Simulation summary

Formula & Space group & Case & Method & Isomer shift δ at the Gd site referred to a source embedded in SmPd$_3$ [mm/s] & Nuclear quadrupole coupling constant of gadolinium [mm/s] & Principal EFG component V$_{zz}$ at the Gd site [×10²¹ V/m²] & η$_Q$(Gd) \\
\hline
Gd1 Np1 O6 Ra2 & Fm$\bar{3}$m & 155Gd Mössbauer parameters & r²SCAN & 0.44 & 0.56 & 1.26 & 0.00 \\